DFT results

Compound & Space group & Functional & Result \\
\hline
NaSb5O8 & P-1 & HSE06 & calculated E$_g$^dir 3.73 eV; calculated band gap with SOC 3.64 eV; calculated direct gap E$_g$,dir with spin-orbit coupling included 3.71 eV \\
monoclinic Sr$_2$GaRuO$_6$ & C2/m, No. 12 & r²SCAN & calculated E$_g$^dir 1.24 eV \\